Calculated properties

1. ordered Hf2Al0.5Ga0.5 (space group P4/mcc, tetragonal): DFT-PBEsol density of states within about 0.4 eV of the Fermi level 0.950 states/eV per atom, energy relative to the I422 order 4.344 meV/atom
2. Ni, ISPIN = 1: WC (remark: doubtful) density of states within about 0.4 eV of the Fermi level 2.117 states/eV per atom
3. Pt2SnSb2Te6 (space group R3m, rhombohedral), under biaxial strain of -3% in the (0001) plane, other dimensions fixed: r²SCAN+rVV10 density of states within about 0.4 eV of the Fermi level 0.430 states/eV per atom
4. TaW3GeSi7 (space group Cm), +1.5% uniaxial strain along [010]: DFT (r2SCAN) (remark: doubtful: the average over energy may be far from the value at the Fermi level itself, and can even change the other way) density of states within about 0.4 eV of the Fermi level 0.195 states/eV per atom
5. Pt3Co4Fe7 (space group P4/mmm, tetragonal), constrained to the Fe7Co4Mn3 lattice: DFT-PBE density of states within about 0.4 eV of the Fermi level 0.943 states/eV per atom, spin polarisation near the Fermi level -59.19 %, largest spin moment on one atom 2.893 μB
6. AgRbF3 (space group Pm-3m, cubic), initial space group: Pm-3m: WC density of states within about 0.4 eV of the Fermi level 0.254 states/eV per atom
7. Al4Mo6Nb5Ta (space group C2, monoclinic), under biaxial strain of +2.4% in the (001) plane, other dimensions fixed: vdW-DF (remark: doubtful) density of states within about 0.4 eV of the Fermi level 0.894 states/eV per atom
8. TiV2HfSi8 (space group Cm, monoclinic), (001) in-plane biaxial strain of +1%: DFT-PBEsol density of states within about 0.4 eV of the Fermi level 0.482 states/eV per atom, energy relative to the unstrained cell 1.975 meV/atom, mean in-plane stress, positive in tension 2.279 GPa